{"compound": "AuCdSb", "space_group": "F-43m, no. 216", "system": "(110) surface, d_slab = 11.8 Å", "method": "PBE+D3(BJ)", "remark": "doubtful: it includes the strain energy of another functional's geometry", "surface energy [J/m^2]": 0.80}
{"compound": "Hf5ZrN6", "space_group": "C2/m, no. 12", "system": "(100) surface, d_slab = 6.8 Å", "method": "PBEsol", "surface energy [J/m^2]": 1.69}